Simulation summary

Crystal	Space group	Case	experiment	Method	Remark	Result
Cr₂Ca₂O₅	Pbam	-	-	hybrid DFT (HSE06)	not the ground state	largest atomic spin magnetic moment 2.332 μ_B
MnMgSSe	R3m	-	-	DFT (PBEsol)	not the ground state	largest atomic spin magnetic moment 4.234 μ_B; direction-averaged hole mass mh (harmonic mean) 0.606 m0
Ni₂Na₄Cs₂O₅	P4₂/mnm	-	-	DFT (r2SCAN)	-	largest atomic spin magnetic moment 1.350 μ_B
V₂SrGeO₆	Cc	-	-	PBE+U	-	largest atomic spin magnetic moment 1.950 μ_B
MnMg₄O₅	R3̄m	-0.8% strain applied along the [0001] axis	-	DFT (PBE)	-	largest atomic spin magnetic moment 4.433 μ_B; elastic strain energy 0.639 meV atom⁻¹; uniaxial stress (tension positive) -2.331 GPa
AlMnSc₂O₆	P4/mmm	at a pressure of 8 GPa	-	hybrid DFT (HSE06)	-	largest atomic spin magnetic moment 2.851 μ_B
Ni₂MgK₃F₉	P4/mmm	-	-	PBE+U	-	largest atomic spin magnetic moment 1.850 μ_B
Rh₄EuB	P6/mmm	-	-	PBE+U	-	largest atomic spin magnetic moment 6.640 μ_B
Cr2Fe3O8	Cmce	-	-	PBE+U	-	largest atomic spin magnetic moment 4.260 μ_B
EuPt4In4	P63/mmc	-	-	PBE+U	-	largest atomic spin magnetic moment 6.670 μ_B
K2MnF4	I4/mmm	-	ordered moment 4.54 μB (K2NiF4 type, single crystal, for Mn, 4.2 K, neutron scattering)	DFT (PBEsol)	-	largest atomic spin magnetic moment 4.377 μ_B
IrRuLi₄O₆	C2	(010) biaxial strain, ε = +0.8%	-	DFT (PBEsol)	-	largest atomic spin magnetic moment 1.290 μ_B